Simulation summary

According to DD-r2SCAN, the point defect P_Hf in m-HfO₂ (spin-polarized, total moment 0 μB at charge state +1 and 1 μB at charge state 0, not the lowest-energy structure but a metastable one at charge state 0) (remark: one charge is never the lowest (negative U); such values missed their lab check) has a vertical photoionization energy for electron emission from charge state 0 of 2.31 eV.

According to HSE06, the point defect Cᵢ in β-Ga₂O₃ (total magnetic moment 1 μB for q = -1 and 0 μB for q = -2) (remark: such energies were too low in their lab check) has a vertical photoionization energy for electron emission from charge state -2 of 1.62 eV.

At the HSE06 level, the point defect F_N in wurtzite GaN (total magnetic moment 0 μB for q = +2 and 1 μB for q = +1) (remark: one charge is never the lowest (negative U); such energies were too low in their lab check) shows a vertical photoionization energy for electron emission from charge state +1 of 1.53 eV and a vertical emission energy for radiative hole capture at charge state +1 of 1.68 eV.

According to HISS, the point defect Geᵢ in diamond cubic Si (Fd3̄m) (total magnetic moment 0 μB for q = 0 and 1 μB for q = -1) (remark: such values missed their lab check) has a vertical photoionization energy for electron emission from charge state -1 of 0.09 eV and a vertical emission energy for radiative hole capture at charge state -1 of 1.32 eV.

At the DD-r2SCAN level, Ca on Zr's site in monoclinic ZrO2 (P21/c) (net spin 1 μB at charge -1 and 0 μB at charge -2) (remark: one charge is never the lowest (negative U); the host also self-traps holes; such values missed their lab check) shows an E_opt (vertical), hole photoionization to the valence band from charge -1 of 2.71 eV.

At the HSE06 level, the point defect Feᵢ in alpha-quartz SiO₂ (P3₂21) (spin-polarized, total moment 3 μB at charge state -1 and 2 μB at charge state -2, not the lowest-energy structure but a metastable one at charge state -2) (remark: such energies were too low in their lab check) shows a vertical photoionization energy for electron emission from charge state -2 of 1.97 eV and a vertical emission energy for radiative hole capture at charge state -2 of 5.85 eV.

According to HISS, the point defect Hᵢ in sapphire (Al₂O₃) (total magnetic moment 0 μB for q = +1 and 1 μB for q = 0) (remark: one charge is never the lowest (negative U); such values missed their lab check) has a vertical photoionization energy for electron emission from charge state 0 of 7.29 eV and a vertical emission energy for radiative hole capture at charge state 0 of 2.16 eV.

At the HSE06 level, a vanadium-for-Ga substitution in monoclinic InGaZnO₄ (P2/m) (cation-ordered structure, total magnetic moment 1 μB for q = +1 and 2 μB for q = 0) (remark: such energies were too low in their lab check) shows a vertical photoionization energy for electron emission from charge state 0 of 1.70 eV and a vertical emission energy for radiative hole capture at charge state 0 of 1.32 eV.

According to DD-r2SCAN, the point defect Os_Si in β-Si₃N₄ (spin-polarized, total moment 2 μB at charge state -4 and 1 μB at charge state -5, not the lowest-energy structure but a metastable one at charge state -5) (remark: one charge is never the lowest (negative U); the spin is unsure; an unsure charge correction; such values missed their lab check) has a vertical photoionization energy for electron emission from charge state -5 of 1.92 eV and a vertical emission energy for radiative hole capture at charge state -5 of 5.03 eV.

According to HSE06, the point defect F_C in cubic C (Fd3̄m) (total magnetic moment 2 μB for q = -1 and 1 μB for q = -2) (remark: such energies were too low in their lab check) has a vertical photoionization energy for electron emission from charge state -2 of 0.25 eV, a vertical emission energy for radiative hole capture at charge state -2 of 5.05 eV and an E_opt (vertical), hole photoionization to the valence band from charge -1 of 5.27 eV.